First-principles data

When Li2UF8 in P-1 (non-spin-polarized) is calculated with r²SCAN+rVV10, the density is 5.02 g/cm³ and the crystal binding energy relative to isolated atoms is 4.86 eV per atom.

When Cr3TiO4 in Cmmm is calculated with r²SCAN+U, the density is 4.58 g/cm³ and the decomposition energy (negative if stable) is 196 meV/atom.

When DyMg in Pm-3m is calculated with DFT-r2SCAN, the density is 5.70 g/cm³ and the DOS at the Fermi level is 1.32 per eV per atom.

We ran DFT-r2SCAN on RbK2Pd2Au5 in Cmmm and found that its density is 8.63 g/cm³, its crystal binding energy relative to isolated atoms is 3.01 eV per atom and its DOS at the Fermi level is 0.23 per eV per atom.